First-principles data

r²SCAN+rVV10 run on LaPuNI2Br [C2/m] finished: magnetic moment = 0.00 μB per atom